DFT results

| Compound | Symmetry | Case | Method | Remark | Result |
|---|---|---|---|---|---|
| AuInGeS3 | Cmcm | electrons | HSE06+SOC | - | (S²σ/τ)_max at T = 300 K 12 ×10¹⁰ W/(m K² s); (S²σ/τ)_max at T = 600 K 37 ×10¹⁰ W/(m K² s); (S²σ/τ)_max at T = 900 K 65 ×10¹⁰ W/(m K² s) |
| WMo₂Te₄Se₂ | P3m1 | holes | r2SCAN+SOC | The undoped crystal's own electrons and holes change the coefficient by 10 μV/K or more up to 10¹⁹ per cm³ at 600 K and up to 10²⁰ at 900 K, and the second set's often at heavier doping and lower temperature too. Those values, of which some even have their sign reversed, hang on the gap, and on giving electrons and holes the same relaxation time. r2SCAN usually makes a gap too narrow. HSE06 gives these bands a gap of 0.71 eV | (S²σ/τ)_max at T = 300 K 4.7 ×10¹⁰ W/(m K² s); (S²σ/τ)_max at T = 600 K 13 ×10¹⁰ W/(m K² s); (S²σ/τ)_max at T = 900 K 24 ×10¹⁰ W/(m K² s) |
| tungsten sulfoselenide | P3̄m1 | electrons | r2SCAN+SOC | The undoped crystal's own electrons and holes change the coefficient by 10 μV/K or more up to 10¹⁹ per cm³ at 900 K, and the second set's often at heavier doping and lower temperature too. Those values hang on the gap, and on giving electrons and holes the same relaxation time. r2SCAN usually makes a gap too narrow. HSE06 gives these bands a gap of 0.96 eV | maximum PF/τ at 600 K with a Seebeck coefficient of at least 100 μV/K in magnitude 17 ×10¹⁰ W/(m K² s) |
| Bi₁₀Mo₃O₂₄ | C2 | electrons | HSE06+SOC | - | (S²σ/τ)_max at T = 900 K 8.4 ×10¹⁰ W/(m K² s) |
| Pb5Zr4TiO15 | Cm | electrons | HSE06+SOC | - | (S²σ/τ)_max at T = 300 K 7.3 ×10¹⁰ W/(m K² s); (S²σ/τ)_max at T = 600 K 15 ×10¹⁰ W/(m K² s); (S²σ/τ)_max at T = 900 K 23 ×10¹⁰ W/(m K² s) |
| ordered ZnTe₀.₈Se₀.₂ | P3m1 | electrons | HSE06+SOC | - | (S²σ/τ)_max at T = 300 K 1.5 ×10¹⁰ W/(m K² s); (S²σ/τ)_max at T = 600 K 3.1 ×10¹⁰ W/(m K² s); (S²σ/τ)_max at T = 900 K 4.5 ×10¹⁰ W/(m K² s) |
| Bi3AsTe6 | R3m | electrons | r2SCAN+SOC | The undoped crystal's own electrons and holes change the coefficient by 10 μV/K or more up to 10¹⁹ per cm³ at 300 K, up to 10¹⁹ at 600 K and up to 10²⁰ at 900 K, and the second set's often at heavier doping and lower temperature too. Those values, of which some even have their sign reversed, hang on the gap, and on giving electrons and holes the same relaxation time. r2SCAN usually makes a gap too narrow. HSE06 gives these bands a gap of 0.07 eV | maximum PF/τ at 600 K with a Seebeck coefficient of at least 100 μV/K in magnitude 9.9 ×10¹⁰ W/(m K² s); maximum PF/τ at 900 K with a Seebeck coefficient of at least 100 μV/K in magnitude 16 ×10¹⁰ W/(m K² s) |
| LaZnSn | P6₃/mmc | holes | r2SCAN+SOC | The undoped crystal's own electrons and holes change the coefficient by 10 μV/K or more up to 10²⁰ per cm³ at 300 K, up to 10²¹ at 600 K and up to 10²¹ at 900 K, and the second set's often at heavier doping and lower temperature too. Those values, of which some even have their sign reversed, hang on the overlap, and on giving electrons and holes the same relaxation time. r2SCAN can close a real gap. HSE06 gives these bands no gap | (S²σ/τ)_max at T = 900 K 0.58 ×10¹⁰ W/(m K² s) |
| GaS | P-6m2 | holes | HSE06+SOC | - | (S²σ/τ)_max at T = 900 K 30 ×10¹⁰ W/(m K² s) |
| LaCuOSe | P4/nmm | electrons | HSE06+SOC | - | (S²σ/τ)_max at T = 300 K 6.9 ×10¹⁰ W/(m K² s); (S²σ/τ)_max at T = 600 K 32 ×10¹⁰ W/(m K² s); (S²σ/τ)_max at T = 900 K 66 ×10¹⁰ W/(m K² s) |
| Ag₄HgGe₂S₇ | Cc | holes | r2SCAN+SOC | The undoped crystal's own electrons and holes change the coefficient by 10 μV/K or more up to 10¹⁹ per cm³ at 900 K, and the second set's often at heavier doping and lower temperature too. Those values hang on the gap, and on giving electrons and holes the same relaxation time. r2SCAN usually makes a gap too narrow. HSE06 gives these bands a gap of 1.62 eV | (S²σ/τ)_max at T = 900 K 9.3 ×10¹⁰ W/(m K² s) |
| Ba2TiS4 | Pnma | electrons | r2SCAN+SOC | - | (S²σ/τ)_max at T = 300 K 4.8 ×10¹⁰ W/(m K² s); (S²σ/τ)_max at T = 900 K 14 ×10¹⁰ W/(m K² s) |
| 2H-tungsten disulfide | - | holes | r2SCAN+SOC | The undoped crystal's own electrons and holes change the coefficient by 10 μV/K or more up to 10¹⁸ per cm³ at 900 K, and the second set's often at heavier doping and lower temperature too. Those values hang on the gap, and on giving electrons and holes the same relaxation time. r2SCAN usually makes a gap too narrow. HSE06 gives these bands a gap of 1.60 eV | (S²σ/τ)_max at T = 300 K 4.2 ×10¹⁰ W/(m K² s); (S²σ/τ)_max at T = 600 K 13 ×10¹⁰ W/(m K² s) |
| SrHg₂Sn₂ | C2/m | electrons | r2SCAN+SOC | The undoped crystal's own electrons and holes change the coefficient by 10 μV/K or more up to 10²¹ per cm³ at 300 K, up to 10²¹ at 600 K and up to 10²¹ at 900 K, and the second set's often at heavier doping and lower temperature too. Those values hang on the overlap, and on giving electrons and holes the same relaxation time. r2SCAN can close a real gap | (S²σ/τ)_max at T = 900 K 2.4 ×10¹⁰ W/(m K² s) |
| C6H8O4Zn | P-1 | electrons | HSE06+SOC | - | (S²σ/τ)_max at T = 600 K 12 ×10¹⁰ W/(m K² s); (S²σ/τ)_max at T = 900 K 14 ×10¹⁰ W/(m K² s) |
| ordered Sn₀.₈Ge₀.₂Te₀.₈Se₀.₂ | R3m | holes | r2SCAN+SOC | The undoped crystal's own electrons and holes change the coefficient by 10 μV/K or more up to 10¹⁸ per cm³ at 300 K, up to 10¹⁹ at 600 K and up to 10²⁰ at 900 K, and the second set's often at heavier doping and lower temperature too. Those values, of which some even have their sign reversed, hang on the gap, and on giving electrons and holes the same relaxation time. r2SCAN usually makes a gap too narrow. HSE06 gives these bands a gap of 0.17 eV | (S²σ/τ)_max at T = 300 K 15 ×10¹⁰ W/(m K² s); (S²σ/τ)_max at T = 600 K 46 ×10¹⁰ W/(m K² s); (S²σ/τ)_max at T = 900 K 80 ×10¹⁰ W/(m K² s) |
| Bi₃Te₂S | P3̄m1 | electrons | HSE06+SOC | - | (S²σ/τ)_max at T = 300 K 9.3 ×10¹⁰ W/(m K² s); (S²σ/τ)_max at T = 600 K 11 ×10¹⁰ W/(m K² s); (S²σ/τ)_max at T = 900 K 14 ×10¹⁰ W/(m K² s) |
| BaZr4(PO4)6 | R-3 | holes | HSE06+SOC | The holes are so heavy that they may hop rather than move in bands, which the calculation assumes | (S²σ/τ)_max at T = 300 K 4.9 ×10¹⁰ W/(m K² s); (S²σ/τ)_max at T = 600 K 6.0 ×10¹⁰ W/(m K² s); (S²σ/τ)_max at T = 900 K 6.7 ×10¹⁰ W/(m K² s) |
| 6H-cadmium iodide | P3m1 | holes | r2SCAN+SOC | - | (S²σ/τ)_max at T = 300 K 11 ×10¹⁰ W/(m K² s); (S²σ/τ)_max at T = 600 K 27 ×10¹⁰ W/(m K² s); (S²σ/τ)_max at T = 900 K 39 ×10¹⁰ W/(m K² s) |
| anti-Ruddlesden–Popper Ba₄As₂O | I4/mmm | holes | r2SCAN+SOC | The undoped crystal's own electrons and holes change the coefficient by 10 μV/K or more up to 10¹⁸ per cm³ at 900 K, and the second set's often at heavier doping and lower temperature too. Those values hang on the gap, and on giving electrons and holes the same relaxation time. r2SCAN usually makes a gap too narrow. HSE06 gives these bands a gap of 1.13 eV | maximum PF/τ at 300 K with a Seebeck coefficient of at least 100 μV/K in magnitude 4.0 ×10¹⁰ W/(m K² s) |
| barium tungstate-II | - | electrons | r2SCAN+SOC | The electrons are so heavy that they may hop rather than move in bands, which the calculation assumes | (S²σ/τ)_max at T = 600 K 3.8 ×10¹⁰ W/(m K² s); (S²σ/τ)_max at T = 900 K 3.5 ×10¹⁰ W/(m K² s) |
| tricalcium phosphate | R3̄m | electrons | HSE06+SOC | - | (S²σ/τ)_max at T = 300 K 11 ×10¹⁰ W/(m K² s); (S²σ/τ)_max at T = 600 K 29 ×10¹⁰ W/(m K² s); (S²σ/τ)_max at T = 900 K 51 ×10¹⁰ W/(m K² s) |
| LaHO | P4/nmm | electrons | r2SCAN+SOC | - | (S²σ/τ)_max at T = 600 K 17 ×10¹⁰ W/(m K² s); (S²σ/τ)_max at T = 900 K 31 ×10¹⁰ W/(m K² s) |
| Ba₃Mg₂Cu₂Sb₄ | P3̄m1 | holes | HSE06+SOC | - | maximum PF/τ at 300 K with a Seebeck coefficient of at least 100 μV/K in magnitude 2.4 ×10¹⁰ W/(m K² s) |